DFT results

DFT (r2SCAN) gives Ba2SiSe5 in Cm (remark: signs depend on the cell's orientation) a nonlinear optical coefficient d33 of 40.3 pm/V, a nonlinear optical coefficient d12 of -22.6 pm/V, a nonlinear optical coefficient d11 of -17.4 pm/V, a nonlinear optical coefficient d31 of -9.60 pm/V, a nonlinear optical coefficient d13 of 8.00 pm/V and a nonlinear optical coefficient d32 of -1.43 pm/V.

r2SCAN + SOC gives BaAs3 in C2/m (remark: The undoped crystal's own electrons and holes change the coefficient by 10 μV/K or more up to 10²⁰ per cm³ at 300 K, up to 10²⁰ at 600 K and up to 10²⁰ at 900 K, and the second set's often at heavier doping and lower temperature too. Those values, of which some even have their sign reversed, hang on the overlap, and on giving electrons and holes the same relaxation time. r2SCAN can close a real gap) a smallest eigenvalue of the σ/τ tensor at zero doping and 300 K of 3.7 ×10¹⁸ per Ω m s, a smallest eigenvalue of the σ/τ tensor at zero doping and 600 K of 5.2 ×10¹⁸ per Ω m s and a smallest eigenvalue of the σ/τ tensor at zero doping and 900 K of 7.0 ×10¹⁸ per Ω m s.

HSE06 + SOC predicts that hole-type charge carriers in InHgCuTe3 in Cm has a maximum PF/τ at 300 K with a Seebeck coefficient of at least 100 μV/K in magnitude of 4.1 ×10¹⁰ W/(m K² s) and a maximum PF/τ at 600 K with a Seebeck coefficient of at least 100 μV/K in magnitude of 15 ×10¹⁰ W/(m K² s).

HSE06 + SOC predicts that Ag2GeSe2S in Cmc21 has an intrinsic electrical conductivity divided by the relaxation time at 600 K of 0.00015 ×10¹⁸ per Ω m s and an intrinsic electrical conductivity divided by the relaxation time at 900 K of 0.0083 ×10¹⁸ per Ω m s.